Computed values

1. HCrO$_2$ in Pm: vdW-DF-C09 theoretical band-gap energy 1.46 eV [experimental value: HCrO2 (phase not stated): optical gap 3.0 eV (n-type inner layer of passive film on Cr, pH 8.5 buffer, photocurrent spectroscopy)]